DFT results

We ran transition-state theory on rev-vdW-DF2//r2SCAN+rVV10 on the reaction [C5H7O2]* + HfCl4 → Cl* + [C5H7O2]HfCl3 at a full inhibitor layer of acetylacetone (enol) (bound by Hacac + NH2* → C5H7O2* + NH3; 3.4 per nm²) on amorphous Si3N4 film surface with NH2 and NH site densities of 4.3 and 4.3 nm⁻², respectively (A = 1.16 nm², P = 10 Pa) (remark: not checked against measurements; its edge-sharing tetrahedra may be unusually reactive; one patch of a glass that a learned potential made; the slab has a lower form; with estimated vibrations) and found that its log10 of the net rate per site in s⁻¹ at 150 °C, ignoring competing reactions is -24.8, its log10 of the net rate per site in s⁻¹ at 250 °C, ignoring competing reactions is -19.7 and its log10 of the net rate per site in s⁻¹ at 350 °C, ignoring competing reactions is -16.8.
We ran transition-state theory on optB88-vdW//r2SCAN+rVV10 on the reaction MoO2Cl2 → MoO2Cl* + Cl* at a full inhibitor layer of dichlorodimethylsilane (bound by SiMe2Cl2 → SiC2H6* + 2 Cl*; 2.0 per nm²), less one molecule per cell, on clean (110) facet of W (A = 1.48 nm², P = 10 Pa) (remark: not checked against measurements; the product can fall back, so it assumes a further step that takes 1 s; with estimated vibrations) and found that its log10 of the net rate per site in s⁻¹ at 250 °C, ignoring competing reactions is -2.1, its log10 of the net rate per site in s⁻¹ at 400 °C, ignoring competing reactions is -1.7 and its log10 of the net rate per site in s⁻¹ at 550 °C, ignoring competing reactions is -1.4.